Computed values

surface reaction CCHCH(O)CHCCC_ads → CCHCH(O)CHCC_ads + C_ads over Ru(10-11) / RPBE//rev-vdW-DF2 (remark: not checked against measurements) / reaction energy with each species adsorbed separately: -0.80 eV
the reaction MoF5* + SiH3* → MoF4* + SiH3F* on Mo(110) / rev-vdW-DF2 (remark: this method puts whole depositions too far uphill) / reaction energy with each species adsorbed separately: -0.82 eV
Ir(111) surface, no adsorbates or surface termination groups, reaction GeH4 → GeH3* + H* (dissociative adsorption), in-plane supercell area 1.02 nm² / rev-vdW-DF2//r2SCAN+rVV10 (remark: not checked against measurements) / E_rxn at the most stable site found (product vs. separated reactants): -1.47 eV
amorphous SiO2 with 4.1 OH per 100 Å² of surface, reaction O-H* + Mo(PhEt)2 → O-Mo(PhEt)(PhEt·H)* (Mo(PhEt)2 = bis(ethylbenzene)molybdenum) at a full inhibitor layer of (dimethylamino)trimethylsilane (bound by SiMe3(NMe2) + H* → SiC3H9* + C2H7N; 2.8 per nm²), in-plane cell area 1.45 nm² / rev-vdW-DF2//r2SCAN+rVV10 (remark: not checked against measurements; a spectator ligand has slipped on or left its metal; one patch of a glass that a learned potential made; the slab has a lower form) / final-state energy with products adsorbed, relative to reactants at infinite separation: 2.70 eV